DFT results

| Crystal | Space group | Method | Heat of formation [eV atom⁻¹] |
|---|---|---|---|
| AgCo₄Se₈ | F-43m, #216 | r2SCAN | -0.27 |
| Y₅FeAu₂ | Pbam, #55 | r2SCAN | -0.39 |
| DyY₂In₃Te₆ | C2/m, #12 | r2SCAN+rVV10 | -1.14 |
| Co8Sn | I4/mmm | r2SCAN | 0.10 |
| La₂MgPtO₆ | R-3, #148 | r2SCAN | -2.74 |
| KV₂O₄(IO₃)₃ | Ima2, #46 | r2SCAN | -1.26 |
| Sc4HfZr3N8 | R-3m | r2SCAN | -2.10 |
| BaTm₂Se₄ | Pnma, #62 | r2SCAN+rVV10 | -2.31 |
| TiAuIn₂ | P4/mmm, #123 | r2SCAN | -0.28 |
| Co₂Ga₅ | P6₃/mmc, #194 | r2SCAN | -0.13 |
| C₁₆H₁₁N₃O₂ | P-1, #2 | r2SCAN+rVV10 | -0.03 |
| Ra2NiN2 | I4/mmm | r2SCAN | -0.46 |
| SrRh₆Si₃As | P-6m2, #187 | r2SCAN | -0.81 |
| CaIn₂Bi₂ | Cmcm, #63 | r2SCAN+rVV10 | -0.34 |
| Sr2SnSi2 | Cmmm | r2SCAN | -0.52 |
| TlNiAu₂O₆ | C2/c, #15 | r2SCAN+U | -0.57 |
| TaNbPt2Ga2 | Pm | r2SCAN | -0.71 |
| C₁₀H₁₈N₂O₇ | Pc, #7 | r2SCAN+rVV10 | -0.50 |
| CaPtZnSi2 | I-4m2 | r2SCAN | -0.70 |
| MoCrRh₆ | P4/mmm, #123 | r2SCAN | -0.19 |
| Sr2InGeTe5 | Cmc21 | r2SCAN+rVV10 | -0.98 |
| CeTh₃N₄ | Cmmm, #65 | r2SCAN | -1.74 |
| V₄GaC₂ | Cmcm, #63 | r2SCAN | -0.53 |
| MoPdPt | Imm2 | r2SCAN | -0.26 |